DFT results

compound; symmetry; functional; CIE L*; CIELAB red-green coordinate a*; b* (CIELAB color); C* (CIELAB color)
ordered Ta1.5Nb0.5Mn; No. 123; r2SCAN; 80; 0.00; 1; 1
GeIn2La5; No. 55; r2SCAN; 79; 0.00; 3; 3
CuSc2SeS3; R-3m; r2SCAN; 53; -2; -17; 17
Co2InMn; No. 123; r2SCAN; 74; 2; -3; 3
SbSe4Ta; No. 12; r2SCAN+rVV10; 67; 5; 5; 7
In4IrNiSr2; No. 38; r2SCAN; 75; 5; 3; 5
Pb6S5; No. 12; r2SCAN+rVV10; 70; -3; -6; 6
GeMnNi5; No. 123; r2SCAN; 83; -2; 3; 4
CuSc6Se2; No. 189; r2SCAN; 76; -1; 11; 11
Al2CaPd4Y; No. 187; r2SCAN; 78; 12; 17; 21
SrRu2As2; I4/mmm; r2SCAN; 72; -3; -1; 3
CuGe; No. 194; r2SCAN; 93; -1; 0.00; 1
NSbTi3; No. 63; r2SCAN; 75; 0.00; 4; 4
CsCl-type GdCd; Pm-3m; r2SCAN; 78; 0.00; 11; 11
GaGdZn; No. 194; r2SCAN; 74; 4; 3; 5
La2Pd9Bi; P4/mmm; r2SCAN; 76; 0.00; -1; 1